Calculated properties

TiBr4 + CH3SH → Ti(CH3S)Br3 + HBr TS (protolysis, gas phase), on the S = 0 spin surface | ωB97X-D3(BJ) | magnitude of the imaginary frequency 282 cm-1 | total Hirshfeld charge on the first reactant's atoms -0.11 e
Nb (Im-3m), in shear on (112) along [11-1], other stresses relaxed | DFT-r2SCAN (remark: the structure may change to another form before the highest stress) | true shear stress (at 28% shear strain) 11.4 GPa
amorphous ternary oxide containing indium and zinc in a mole ratio of 2 to 1, In atom (neighbours O at 2.09, 2.09, 2.18, 2.19, 2.27 and 2.55 Å; nearest metal In at 3.28 Å), quenched structure 7, no defects | HSE06 ΔSCF on r²SCAN geometries (remark: not checked against measurements; a learned potential made the glass) | core-level In 3d binding-energy shift (relative to its element's mean in the defect-free film) -0.08 eV
hydroxylated α-quartz SiO2(0001) with 9.7 geminal Si–OH per nm², band of the bend of OH bonded to Si (mixed with the rock of CH3 bonded to Si; the lower in wavenumber of 2 such; one mode per cell) at the reacting site after the step O-H* + SiMe3(NMe2) → O-SiMe3* + HNMe2, 1.4 nm² supercell | DFT-PBEsol (remark: not checked against measurements; the product may have lower forms) | infrared intensity (per cell, field normal to the surface) 8.4 km/mol
gaseous GeH2(NMe2)2, name: bis(dimethylamino)germane | binary-encounter-Bethe (BEB) theory on G0W0 levels//ωB97X-D3(BJ) (remark: this method missed its lab check) | peak total electron-impact ionization cross section 21.6 Å²
the gas-phase dissociative electron attachment e⁻ + Mn(OH)(hfac) → Mn(OH)⁻ + hfac, hfac: hexafluoroacetylacetonato | B2GP-PLYP-D3(BJ)//ωB97X-D3(BJ) (remark: not checked against measurements) | thermochemical threshold energy at 0 K 3.95 eV
gaseous Nb(O)H, name: hydridooxoniobium | binary-encounter-Bethe (BEB) theory on G0W0 levels//ωB97X-D3(BJ) (remark: not checked against measurements) | peak total electron-impact ionization cross section 8.01 Å² | electron energy at the peak of the ionization cross section 70 eV
AlSb, nitrogen at the antimony position, q = -1, 1 unpaired spin, defect density 1e20 cm⁻³, without phonon-carrier scattering | PBEsol (partly with r²SCAN force constants) + T-matrix and Boltzmann transport (remark: the same calculation in r2SCAN missed its lab check on dopants that give free carriers; leaves out scattering by the defect's spin or reorientation) | mean phonon-defect scattering rate from the mass change alone (0.5 THz) 0.061 ns⁻¹ | mean phonon-defect scattering rate from the mass change alone (1 THz) 0.99 ns⁻¹ | mean phonon-defect scattering rate from the mass change alone (1.5 THz) 7.9 ns⁻¹ | mean phonon-defect scattering rate from the mass change alone (2 THz) 32 ns⁻¹ | mean phonon-defect scattering rate from the mass change alone (3 THz) 130 ns⁻¹
AlN (P6_3mc, No. 186), Mg_Al at the perfect basal screw dislocation, Burgers vector 1/3⟨11-20⟩, line along ⟨11-20⟩, core structure: shuffle set, in the middle of a six-membered ring, one defect per 12.4 Å of line | DFT-r2SCAN (remark: this method missed its lab check in Si) | binding energy to the dislocation (positive if they attract, Fermi level 0.28 eV above the valence band) 1.39 eV | binding energy to the dislocation (positive if they attract, Fermi level 4.6 eV above the valence band) 0.92 eV
amorphous Ga-Zn oxide (Ga:Zn = 1:2), Ga atom (bonded to 5 O; 3.55 Å from the defect) at an O vacancy (charge 0; the missing O was bonded to 4 Zn; nearest metals Zn at 1.5 Å, Zn at 1.6 Å, Zn at 1.9 Å, Zn at 2.2 Å and Zn at 3.1 Å) | HSE06 on r²SCAN geometries (remark: such values missed their lab check; a learned potential made the glass) | quadrupole coupling C_Q of ⁷¹Ga 22.7 MHz
C incorporated interstitially just under the mixed Ni–Si termination of NiSi(010), cell convention b < a < c, C, 1.7 nm⁻², most stable site located 2.15–4.3 Å under the surface | r²SCAN+rVV10 on rescaled rev-vdW-DF2 geometries (remark: the same calculation in rev-vdW-DF2 missed its lab check on pure metals; metastable, as a structure with a displaced host atom lies lower) | absorption energy (C taken from gaseous CH4 minus 2 H2, negative if exothermic) 3.93 eV | energy relative to C on the surface 2.10 eV
the transition state of the gas-phase protolysis Pt(MeCp)(CH3)(NH2)2 + NH3 → Pt(MeCp)(NH2)3 + CH4, singlet path | ωB97X-D3(BJ) | H-C distance (forming bond) 1.38 Å | H-C Mayer bond order (forming bond) 0.50
MgZn3Se4 (P-43m, No. 215), silver at the magnesium position, atomically ordered alloy, growth limit most favourable to defect formation, silver and magnesium chemical potentials of -0.18 and -2.9 eV, respectively, measured from the elements | r²SCAN with HSE06 band edges (remark: not checked against measurements) | formation energy with Fermi level at valence band top (charge -1) 1.62 eV | formation energy with Fermi level in mid gap 0.30 eV
Ce-doped MgZnO2 (Pmc2₁), 6.25% Ce_Mg, 1.3×10²¹ cm⁻³, ordered alloy, neutral dopants in a periodic supercell, undoped r2SCAN lattice parameters, without SOC | DFT-r2SCAN (remark: the same calculation in HSE06 missed its lab check; dopant states pin the Fermi level, so the carrier count is an estimate) | calculated change in the band gap on doping (between the host-like band edges) 0.023 eV
reaction Rh(MeCp)(chd)* → Rh(cyclo[CH2CHCHCHCHCH])(MeCp)* + H* on Rh(100), chd: 1,3-cyclohexadiene | harmonic transition-state theory on r²SCAN+rVV10//rev-vdW-DF2 (remark: the same calculation in rev-vdW-DF2 missed its lab check on barriers; a lower path, on which other bonds change too, may exist) | log10 of the reaction probability per collision from the gas (300 °C) 0.0
bare Mo(110), band of the skeletal bend at Ru bonded to six C and three Mo (one mode per cell) at the reacting site after the step Ru(dmbd)(CO)3 → Ru(dmbd)(CO)2* + CO* (dmbd = 2,3-dimethylbutadiene), 1.1 nm² cell | rev-vdW-DF2 (remark: not checked against measurements; the product may have lower forms) | infrared intensity (per cell, field normal to the surface) 0.1 km/mol
Al_ads on the Se surface of free-standing monolayer 2H-MoSSe (Janus) | r²SCAN+rVV10 (remark: depends on the cell's size; not checked against measurements) | formation energy when neutral (from fcc Al) 2.49 eV
pristine Cu(100), ordered monolayer of the alcohol C4H10O (R-OH → RO* + ½ H2, R = butyl) | optB88-vdW on rev-vdW-DF2 geometries (remark: this kind of calculation missed its lab check) | packing density with the lowest energy per molecule (out of 3.94, 4.51 and 5.26) 5.26 molecules/nm²
4H-SiC (P63mc), S on C's site next to a vacancy of C, 4H polytype, charge +1, spin 1/2, on the hexagonal site of C and the quasi-cubic site of C, about Cs symmetry, nucleus: Si with 2 C at 2.01 Å, 1 Si at 2.33 Å and 1 S at 2.44 Å, 2.66 Å from the atom with the most spin | DD-PBE0 on HSE06 geometries (remark: the isotropic part lacks core polarization) | isotropic ²⁹Si hyperfine coupling a 52.2 MHz | axial ²⁹Si hyperfine coupling b (A∥ = a + 2b) -7.37 MHz
gaseous SnMe3(SMe), name: (methanethiolato)trimethyltin | G0W0@ωB97X-D3(BJ)//ωB97X-D3(BJ) | binding energy of occupied level 1 (counted from the highest, with levels of like energy grouped) 8.6 eV
diffusion of the interstitial F in bulk tetragonal WSi2 | DFT-PBEsol (remark: the same calculation in r2SCAN missed its lab check) | migration barrier 0.30 eV
amorphous ternary oxide containing indium and gallium in a mole ratio of 1 to 1, O atom (of a hydroxyl; neighbours Ga at 1.94 Å (which has 4 O), In at 2.28 Å (6 O), In at 2.40 Å (4 O); H at 1.004 Å; 1.0 Å from the defect) at interstitial H (charge -1; as a hydroxyl; nearest metals Ga at 2.3 Å, Ga at 2.6 Å, In at 2.6 Å, Ga at 2.6 Å and In at 2.7 Å) | DFT-r2SCAN (remark: not checked against measurements; a learned potential made the glass; metals trap two of the electrons, and in HSE06 such forms are almost never as stable as charge +1; includes a lasting rearrangement of the glass; without the cell's charged background, about 0.2 eV higher per unit of positive charge; with the core hole its sign may differ) | initial-state O 1s binding-energy shift (relative to its element's mean in the defect-free film) 1.12 eV | initial-state O 1s binding-energy shift (relative to the same atom without the defect) 1.38 eV
Si-Si bond-cleavage reaction of Si(NH2)3-SiH3 with HF2⁻ in aqueous medium (Si-rich silicon nitride cluster model), microsolvated by 3 extra waters, 1 mol/L etchant, associative route | ωB97M-V/SMD//B3LYP-D4 (remark: this method missed its lab check) | Gibbs energy of the third intermediate relative to the separated reactants (with the bond broken and a new group on the center, 25 °C) -40.0 kJ/mol | Gibbs energy of the fourth transition state relative to the separated reactants (H transfer, 25 °C) -11.5 kJ/mol | Gibbs energy of the product complex relative to the separated reactants (25 °C) -133.1 kJ/mol
aqueous conversion of [WO3(C6H5O3)(OH)]²⁻ (distorted octahedral, singlet, ligand bound by 1 carbonyl O and 1 phenolic O) to [WO2(C6H5O3)(OH)3]²⁻ (octahedral, singlet, ligand bound by 1 phenolic O), balanced by liquid water; ligand, in any protonation state: maltolate | LC-ωPBE-D3(BJ)/SMD//B3LYP-D4 with no outer waters (remark: not checked against measurements) | standard Gibbs energy change at 25 °C 23.7 kJ/mol
initially unpassivated palladium (111) surface with chlorine adsorbed to an areal density of 7.6 atoms/nm², surface unit cell of 0.79 nm² | r²SCAN+rVV10 (remark: its electronic state is in doubt; r2SCAN+rVV10's magnetism here may be an artefact) | mean Bader charge before the modification (surface Pd bonded to 1 Cl of the added atoms) -0.04 e | mean Bader charge after the modification (surface Pd bonded to 1 Cl of the added atoms) 0.17 e | mean length of the intact back bonds to Pd before the modification (surface Pd bonded to 1 Cl of the added atoms) 2.754 Å | mean length of the intact back bonds to Pd after the modification (surface Pd bonded to 1 Cl of the added atoms) 2.744 Å
polar Pca2₁ Hf0.5Zr0.5O2 with cation-site fractions of 6.25% La and 6.25% Ta, Hf14Zr14La2Ta2O64 SQS supercell, one configuration, matched to the polar phase's (001) plane at -2% biaxial strain, own lowest-energy orientation | DFT-r2SCAN (remark: not checked against measurements) | calculated band gap (counting any defect levels) 4.13 eV
bare α-Al2O3(0001), surface Al atom (bonded to 3 O, and to Co of the adsorbate; 0.4 Å above the adsorbate-free surface's top heavy atom) beside the adsorbed product of the step CCTBA → CO* + C11H10Co2O5* (CCTBA dissociates at its Co-C bond), coverage 0.73 per nm² | HSE06 ΔSCF on r²SCAN+rVV10 geometries (remark: its lab check passed, but had no case like this; its calibration, in a metal, may not carry over; the product may have lower forms) | core-level Al 2p3/2 binding energy (from the vacuum level of the adsorbate-free surface, calibrated to one measured line) 78.05 eV
aqueous-phase scission of the silicon–oxygen bond in Si(OH)2F-OSi(OH)3 (a molecular model for SiO2) by the F⁻ ion, microsolvated by 2 extra waters, 1 mol/L etchant, associative route | ωB97M-V/SMD//B3LYP-D4 (remark: this method missed its lab check) | electronic energy of the reactant complex relative to the separated reactants -97.6 kJ/mol | electronic energy of the first transition state relative to the separated reactants (Si-F forms) -81.7 kJ/mol | electronic energy of the intermediate relative to the separated reactants (adduct) -107.7 kJ/mol | electronic energy of the second transition state relative to the separated reactants (Si-O breaks) -35.3 kJ/mol | electronic energy of the product complex relative to the separated reactants -98.9 kJ/mol
clean (110) facet of rutile SnO2, gain peak (mostly the Mo-O stretch of O bonded to Mo) in the infrared difference spectrum (after less before, reacting groups only, field normal to the surface, 20 cm-1 line width) of the step MoO2Cl2 → MoO2Cl* + Cl*, 1.3 nm² supercell | r²SCAN+rVV10 (remark: such values missed their lab check in r2SCAN+rVV10; the product may have lower forms) | harmonic wavenumber 1048 cm-1
anatase TiO2 with 4 P for Ti and 1 Ti vacancy in 12 formula units, lowest arrangement found, stress-free, space group P1 | r²SCAN+rVV10 (remark: not checked against measurements; the anatase cell is partly reconstructed) | mean bond length of Ti 1.916 Å | effective coordination number of Ti 5.2 | mean bond length of P 1.534 Å | effective coordination number of P 4
TiAlN2 (I4_1/amd, No. 141), vacancy-mediated migration of rhodium, ordered alloy, substitutional on the N site, paired with a N vacancy | optB86b-vdW on r²SCAN geometries (remark: the same calculation in r2SCAN missed its lab check) | activation energy of diffusion at a fixed vacancy concentration 2.63 eV
Ge(111) surface with each topmost Ge atom bonded to one H atom, etch step (*Ge)3Ge(OH) + H2O(g) + H2O(g) → (*Ge)2Ge(OH)2 + *GeH + H2O(g) (H2O breaking the Ge-Ge back bond, with a second H2O as the proton's relay), 1.25 nm² supercell | RPBE//r²SCAN+rVV10 (remark: r2SCAN+rVV10 missed its lab check on barriers) | activation barrier (from the adsorbed state) 3.10 eV | transition-state energy (relative to the separated reactants) 2.78 eV | reverse barrier (from the adsorbed products) 1.60 eV